Simulation summary

Crystal & Case & Theory & Remark & Result \\
\hline
aminated monoclinic HfO$_{2}$ (001) carrying 3.8 μ-NH$_{2}$ per nm² plus 3.8 μ-OH per nm² & recoil ejection of O from the surface, O sitting 1.25 Å below the top atom, 2-fold coordinated to substrate Hf, kicked straight out along the normal, lateral cell area 1.06 nm², 0 K & RPBE on r2SCAN geometries & not checked against measurements & single-point removal energy of neutral O with no geometry optimization 8.96 eV \\
HF-modified Ge(100) (1.6 HF nm⁻² added to the bare p(2×2) buckled-dimer surface) & recoil ejection of GeF from the surface, GeF recoiling as a unit along the outward normal, bound to the surface by 3 Ge–Ge bonds, its Ge initially 1.68 Å below the uppermost atom, 1.28 nm² supercell at 0 K & r2SCAN+rVV10 on r2SCAN geometries & the same calculation in r2SCAN missed its lab check on differences between elements' cohesive energies & unrelaxed removal energy of neutral GeF (all atoms fixed) 5.09 eV \\
initially clean MgO(100) in which O is replaced by 2 F, 2.8 per square nanometre & recoil ejection of MgF4 from the surface, kick along the outward normal to the group MgF4 as a whole with ligands that it shared with its neighbours, which has 4 F-Mg bonds to the surface and whose Mg is outermost, 1.41 nm² cell at 0 K & HSE06 on r2SCAN geometries & not checked against measurements & unrelaxed removal energy of neutral MgF$_{4}$ (all atoms fixed) 16.59 eV \\
F-modified Mo(100) (1.3 F nm⁻² added to the bare surface) & recoil ejection of F from the surface, F knocked outward at 0° to the surface normal, no atom higher, 2 F-Mo bonds to the substrate, 0.79 nm² supercell at 0 K & RPBE on r2SCAN geometries & the same calculation in r2SCAN missed its lab check on differences between elements' cohesive energies & single-point removal energy of neutral F with no geometry optimization 5.14 eV \\
bare NiSi(010), in the setting Pnma, whose b is the shortest axis & recoil ejection of Ni from the surface, θ = 0° kick along the outward normal to Ni, anchored by 3 Ni-Ni and 4 Ni-Si bonds, 0.03 Å below the highest atom, 1.13 nm² cell, 0 K & DFT-r2SCAN & not checked against measurements & single-point removal energy of neutral Ni with no geometry optimization 5.96 eV \\
AlN(10-10) with one NH$_{2}$ on each top Al and one H on each top N & recoil ejection of NH2 from the surface, NH$_{2}$ recoiling as a unit along the outward normal, bound to the surface by 1 N–Al bond, its N initially 0.77 Å below the uppermost atom, 0.93 nm² supercell at 0 K & RPBE on r2SCAN geometries & not checked against measurements & unrelaxed removal energy of neutral NH$_{2}$ (all atoms fixed) 4.23 eV \\
O-modified W(110) (14.2 O nm⁻² added to the bare surface) & recoil ejection of O from the surface, O knocked outward at 0° to the surface normal, no atom higher, 3 O-W bonds to the substrate, 0.85 nm² supercell at 0 K & RPBE on r2SCAN geometries & the same calculation in r2SCAN missed its lab check on differences between elements' cohesive energies & single-point removal energy of neutral O with no geometry optimization 6.24 eV \\
a-InGaZnO$_{4}$ with OH (reconstructed), OH → Br at 1.7 nm⁻² & recoil ejection of Br from the surface, Br knocked outward at 0° to the surface normal, starting 0.85 Å below the highest atom, 1 Br-Ga bond to the substrate, 1.16 nm² supercell at 0 K & PBEsol on r2SCAN geometries & not checked against measurements; a learned potential made the glass & single-point removal energy of neutral Br with no geometry optimization 3.97 eV \\
Si(111), with one H on each top Si atom, then modified (added H: 10.4 per nm²) & recoil ejection of H from the surface, kick along the outward normal to the H atom, which has 1 H-Si bond to the surface and is outermost, 1.15 nm² cell at 0 K & PBEsol on r2SCAN geometries & the same calculation in r2SCAN missed its lab check on differences between elements' cohesive energies & single-point removal energy of neutral H with no geometry optimization 3.68 eV \\
O-modified Ru(0001) (5.3 O nm⁻² added to the bare surface) & recoil ejection of O from the surface, O knocked outward at 0° to the surface normal, no atom higher, 3 O-Ru bonds to the substrate, 0.76 nm² supercell at 0 K & DFT-r2SCAN & this method missed its lab check on differences between elements' cohesive energies & single-point removal energy of neutral O with no geometry optimization 5.37 eV \\
ZnO(10-10) (wurtzite), bare then modified, O ⟶ 2 Cl at 4.5 nm⁻² & recoil ejection of ZnCl from the surface, ZnCl with its bridging ligands kicked collectively along the outward normal, 1 Zn–O + 2 Zn–Cl + 1 Cl–Zn bonds to the surface, Zn depth 1.23 Å below the top atom, cell area 1.34 nm², 0 K & r2SCAN+rVV10 on r2SCAN geometries & not checked against measurements & unrelaxed removal energy of neutral ZnCl (all atoms fixed) 6.63 eV \\
rearranged form of amorphous Al2O3 with F & recoil ejection of Al from the surface, kick along the outward normal to the Al atom, which has 3 Al-O and 1 Al-F bonds to the surface and lies 2.74 Å below the highest atom, 1.11 nm² cell at 0 K & DFT-r2SCAN & not checked against measurements; a learned potential made the glass & single-point removal energy of neutral Al with no geometry optimization 17.13 eV \\